First-principles data

Within r2SCAN+rVV10, the band of the antisymmetric Si-C stretch of CH3 bonded to Si (mixed with the rock of CH3 bonded to Si; 2 modes per cell) at the reacting site after the step O-H* + SiMe3(NMe2) → O-SiMe3* + HNMe2 on amorphous SiO2 after drying (1.4 free OH/nm², with strained, exposed Si) (computational cell 1.5 nm² in area) (remark: one small patch, and a learned potential made the glass; the product may have lower forms) is found to have an average bond length for the stretching mode of 1.859 angstrom, a bond-projected interatomic force constant in Cartesian coordinates of 15.4 eV/Å² and a portion of the band attributable to the stated motion of 53 %.